DFT results

Crystal & Space group & Functional & Volume [Å³ per atom] \\
\hline
strontium titanium vanadium oxide (Sr4TiV3O12) & No. 229 & r2SCAN meta-GGA & 11 \\